First-principles data

Crystal  Case  Method  Remark  Atomic binding energy to the surface, referenced to the atom in vacuum (positive if bound) [eV]
single Ni adatom on the W(110) surface  unreacted adsorbed state  r2SCAN+rVV10  this method missed its lab check  4.72
single Ir adatom on chlorinated monoclinic HfO2(-111), with 2.3 terminal Cl and 6.9 bridging Cl per nm²  adsorbate–surface reactions permitted  r2SCAN+rVV10  this method missed its lab check; it reacts with the surface, and a lower structure may well be missing  4.08
Pd monomer on bare GaN(10-10)  unreacted adsorbed state  GGA-PBEsol  the same calculation in r2SCAN+rVV10 missed its lab check  2.88
single Ir_ad on Si(110) with all top-layer Si atoms singly H-terminated  adsorbate–surface reactions permitted  GGA-PBEsol  the same calculation in r2SCAN+rVV10 missed its lab check; it reacts with the surface, and a lower structure may well be missing  6.65
single Ta adatom on the Ti(0001) surface  unreacted adsorbed state  GGA-PBEsol  the same calculation in r2SCAN+rVV10 missed its lab check; the program warned about an electronic state; the slab's magnetism may be an artefact  6.87
one Ru adatom on a bare (001)-oriented surface of the tetragonal W2N polymorph with the β-Mo2N crystal structure  unreacted adsorbed state  RPBE  the same calculation in r2SCAN+rVV10 missed its lab check; rests on an intact structure that is metastable against reacting with the surface; the surface is metastable, as it has a lower form  5.11
a single Al adatom on TiN(111), with a full layer of O in the places of the next N  unreacted with the surface  RPBE  the same calculation in r2SCAN+rVV10 missed its lab check; an idealized termination  3.01
single Au adatom on the Pt(111) surface  unreacted adsorbed state  GGA-PBEsol  the same calculation in r2SCAN+rVV10 missed its lab check  3.22
single Bi adatom on monolayer WSe2  unreacted adsorbed state  rev-vdW-DF2  the same calculation in r2SCAN+rVV10 missed its lab check  0.34
single Co adatom on α-cristobalite SiO2(101) with 4.9 Si-CH3 per nm²  unreacted adsorbed state  HSE06+D3(BJ)//r2SCAN+rVV10  the same calculation in r2SCAN+rVV10 missed its lab check; rests on an intact structure that is metastable against reacting with the surface; the program warned about an electronic state  0.26
Au on 1L 1T-HfS2 (one adsorbed atom)  unreacted adsorbed state  rev-vdW-DF2  the same calculation in r2SCAN+rVV10 missed its lab check; rests on an intact structure that is metastable against reacting with the surface  1.16
single Au adatom on monolayer WS2  unreacted adsorbed state  HSE06+D3(BJ)//r2SCAN+rVV10  the same calculation in r2SCAN+rVV10 missed its lab check  0.89
single Cu adatom on the Al(111) surface  unreacted adsorbed state  RPBE  the same calculation in r2SCAN+rVV10 missed its lab check  2.45
Ni monomer on bare MgO(100)  unreacted adsorbed state  rev-vdW-DF2  the same calculation in r2SCAN+rVV10 missed its lab check; the program warned about an electronic state  1.80
individual nickel atom on a bare (0001)-oriented alpha-Al2O3 substrate  unreacted adsorbed state  HSE06+D3(BJ)//r2SCAN+rVV10  the same calculation in r2SCAN+rVV10 missed its lab check  1.75
single Ru adatom on bare bixbyite In2O3(111)  adsorbate–surface reactions permitted  rev-vdW-DF2  the same calculation in r2SCAN+rVV10 missed its lab check; it reacts with the surface, and a lower structure may well be missing  4.33